PET-MAD-S 1.6 (machine-learned potential) run on Ta3Ir5 (space group Cmmm), neutral antisite iridium on the tantalum sublattice (next to 10 Ir and 2 Ta), supercell of 32 atoms, under iridium-rich conditions finished: formation energy = -0.38 eV
BLYP run on K2PtCl6-type rubidium hexachlorozirconate, neutral hydrogen interstitial, 36-site supercell, all Δμ = 0 relative to the elemental phases (remark: doubtful: it includes the strain energy of another functional's geometry) finished: formation energy = 2.49 eV